{"compound": "C5H6LiN3O3", "space_group": "P21/c", "method": "r2SCAN+rVV10", "energy spacing of the two uppermost valence bands [eV]": 0.00}
{"compound": "YRh8P2", "space_group": "C2/m", "method": "r2SCAN meta-GGA", "ΔE_f [eV atom⁻¹]": -0.64}
{"compound": "Mg5Ir2AgIn2", "space_group": "P4/mbm", "method": "r2SCAN meta-GGA", "energy width ΔE of the hyperbolic window [eV]": 0.00, "average interband contribution to Im(ε) in the 800–2500 nm range": 44}
{"compound": "KBeTiTe3", "space_group": "P21/m", "method": "r2SCAN+rVV10", "DOS at the Fermi level [per eV per atom]": 0.12}
{"compound": "YCuSnTe3", "space_group": "Cmcm", "method": "r2SCAN+rVV10", "formation energy relative to the convex hull [meV/atom]": 49, "E_coh [eV atom⁻¹]": 4.01, "mass per unit volume [g cm⁻³]": 6.44, "spin-orbit-corrected formation energy per atom [eV atom⁻¹]": -0.755}
{"compound": "Er5Ni3Al3Ge4", "space_group": "Pmmn", "method": "r2SCAN meta-GGA", "DOS at the Fermi level [per eV per atom]": 0.21}
{"compound": "La2RhAl3", "space_group": "R-3m", "method": "r2SCAN meta-GGA", "volume per atom [Å³/atom]": 20.9}
{"compound": "La3Pt2Ge3", "space_group": "Cmcm", "method": "r2SCAN meta-GGA", "elastic modulus c44 [GPa]": 44.9, "elastic modulus c55 [GPa]": 46.2, "elastic modulus c66 [GPa]": 36.1}
{"compound": "HgCdTe2", "space_group": "P3m1", "method": "r2SCAN+rVV10 shifted to the HSE06 gap", "computed absorption edge offset above E_g [eV]": 0.05, "threshold energy for direct absorption of 10 per micrometer [eV]": 2.07, "absorption coefficient at 589 nm from direct transitions [per μm]": 11, "η_max of an ideal 0.5 μm thick solar cell (direct transitions only) [%]": 18.7}
{"compound": "AuS", "space_group": "C2/c", "method": "r2SCAN meta-GGA", "plasma frequency ω_p [eV]": 4.57, "root-mean-square Fermi velocity [×10⁵ m/s]": 7.75, "resistivity–mean free path product (ρλ) [×10⁻¹⁶ Ω m²]": 19.2, "minimum plasma frequency [eV]": 1.83, "highest plasma frequency ω_p in any direction [eV]": 7.39, "ρλ along the most favorable axis [×10⁻¹⁶ Ω m²]": 7.62}
{"compound": "Ba2Ag2TeSe2", "space_group": "C2/m", "method": "r2SCAN+rVV10", "elastic modulus c44 [GPa]": 8.6, "elastic modulus c55 [GPa]": 15.6, "elastic modulus c66 [GPa]": 24.8, "elastic modulus c15 [GPa]": -1.4, "elastic modulus c25 [GPa]": 3.5, "elastic modulus c35 [GPa]": -7.4}
{"compound": "Cd(SH)Cl", "space_group": "Pmn21", "method": "r2SCAN meta-GGA", "formation energy relative to the convex hull [meV/atom]": 0.0, "E_coh [eV atom⁻¹]": 2.71, "mass per unit volume [g cm⁻³]": 3.81}
{"compound": "Cr2Ni3Rh3", "space_group": "Pmmm", "method": "r2SCAN meta-GGA", "energy width ΔE of the hyperbolic window [eV]": 0.00, "average interband contribution to Im(ε) in the 800–2500 nm range": 47}
{"compound": "LiYPd2Ge2", "space_group": "P-3m1", "method": "r2SCAN meta-GGA", "first-neighbor distance r(Pd–Ge) [Å]": 2.50, "first-neighbor distance r(Li–Pd) [Å]": 2.66, "first-neighbor distance r(Y–Ge) [Å]": 3.04}
{"compound": "BaVF6", "space_group": "P-1", "method": "r2SCAN+U", "bulk modulus [GPa]": 41}
{"compound": "Ni2RuS4", "space_group": "Imma", "method": "r2SCAN meta-GGA", "magnetic polarization J [T]": 0.091, "Fermi-level spin polarization [%]": 6}